Simulation summary

Within r²SCAN+rVV10, a top Zn atom (originally bonded to 4 Cl) carrying 2 SMe2 on δ-ZnCl2(100) (1.82 nm² cell) (remark: a state may be metastable) is found to have a Bader charge of the Zn atom of 1.12 e, a total Bader charge of the ligands of 0.34 e, an outward displacement of the Zn atom of 1.30 Å, a length of the Zn atom's shortest bond to the surface of 2.35 Å and a number of the Zn atom's remaining bonds to the surface of 3.
Within DFT (r2SCAN), the point defect Zn_i in ordered Ga0.25Al0.75P in P-43m, No. 215 (atomically ordered alloy) (remark: the guest may have taken a host atom's site) is found to have a Bader charge of the Zn atom (defect charge 0) of 0.60 e.